| Formula | Symmetry | Theory | Formation energy from the elements [eV per atom] |
|---|---|---|---|
| Ti2NbAl5 | No. 47 | r²SCAN | -0.4 |
| La2InCd | No. 123 | GGA-PBEsol | -0.4 |